Computed values

| compound | case | method | remark | result |
|---|---|---|---|---|
| gaseous Fe(C2H4)(CO)4 | name: tetracarbonyl(ethylene)iron | G0W0@ωB97X-D3(BJ)//ωB97X-D3(BJ) | not checked against measurements | binding energy of occupied level 13, counted from the highest, with levels of like energy grouped 16.3 eV; binding energy of occupied level 14, counted from the highest, with levels of like energy grouped 16.8 eV; binding energy of occupied level 15, counted from the highest, with levels of like energy grouped 17.0 eV; binding energy of occupied level 16, counted from the highest, with levels of like energy grouped 18.8 eV; binding energy of occupied level 17, counted from the highest, with levels of like energy grouped 19.3 eV; binding energy of occupied level 18, counted from the highest, with levels of like energy grouped 19.6 eV |
| gaseous Hf(NMe2)(OH) | name: (dimethylamido)(hydroxo)hafnium | G0W0@ωB97X-D3(BJ)//ωB97X-D3(BJ) | not checked against measurements | binding energy of occupied level 13, counted from the highest, with levels of like energy grouped 27.4 eV; binding energy of occupied level 14, counted from the highest, with levels of like energy grouped 29.9 eV |
| gaseous OMCTS | name: octamethylcyclotetrasiloxane | G0W0@ωB97X-D3(BJ)//ωB97X-D3(BJ) | - | binding energy of occupied level 13, counted from the highest, with levels of like energy grouped 14.5 eV; binding energy of occupied level 14, counted from the highest, with levels of like energy grouped 14.9 eV; binding energy of occupied level 15, counted from the highest, with levels of like energy grouped 14.9 eV; binding energy of occupied level 16, counted from the highest, with levels of like energy grouped 16.1 eV; binding energy of occupied level 17, counted from the highest, with levels of like energy grouped 17.6 eV; binding energy of occupied level 18, counted from the highest, with levels of like energy grouped 18.5 eV |
| gaseous CCl2Br | name: bromodichloromethyl radical | G0W0@ωB97X-D3(BJ)//ωB97X-D3(BJ) | not checked against measurements | binding energy of occupied level 13, counted from the highest, with levels of like energy grouped 20.1 eV; binding energy of occupied level 14, counted from the highest, with levels of like energy grouped 25.4 eV; binding energy of occupied level 15, counted from the highest, with levels of like energy grouped 26.2 eV; binding energy of occupied level 16, counted from the highest, with levels of like energy grouped 28.7 eV |
| gaseous RuF2Cl2 | name: dichlorodifluororuthenium | G0W0@ωB97X-D3(BJ)//ωB97X-D3(BJ) | not checked against measurements; a ground state's spin is unsure | binding energy of occupied level 13, counted from the highest, with levels of like energy grouped 14.6 eV; binding energy of occupied level 14, counted from the highest, with levels of like energy grouped 14.7 eV; binding energy of occupied level 15, counted from the highest, with levels of like energy grouped 14.8 eV; binding energy of occupied level 16, counted from the highest, with levels of like energy grouped 15.0 eV; binding energy of occupied level 17, counted from the highest, with levels of like energy grouped 15.1 eV; binding energy of occupied level 18, counted from the highest, with levels of like energy grouped 15.5 eV |
| gaseous WF5(NEt2) | name: (diethylamido)pentafluorotungsten | G0W0@ωB97X-D3(BJ)//ωB97X-D3(BJ) | not checked against measurements | binding energy of occupied level 13, counted from the highest, with levels of like energy grouped 15.5 eV; binding energy of occupied level 14, counted from the highest, with levels of like energy grouped 15.8 eV; binding energy of occupied level 15, counted from the highest, with levels of like energy grouped 16.3 eV; binding energy of occupied level 16, counted from the highest, with levels of like energy grouped 16.8 eV; binding energy of occupied level 17, counted from the highest, with levels of like energy grouped 17.2 eV; binding energy of occupied level 18, counted from the highest, with levels of like energy grouped 17.5 eV |